First-principles data

According to r2SCAN+rVV10, Ag2HgSnS4 (I-42m) has a mean atoms-in-molecules (AIM) basin volume for Ag of 22.2 Å^3, a mean atoms-in-molecules (AIM) basin volume for Hg of 24.9 Å^3, a mean atoms-in-molecules (AIM) basin volume for Sn of 18.8 Å^3 and a mean atoms-in-molecules (AIM) basin volume for S of 26.6 Å^3.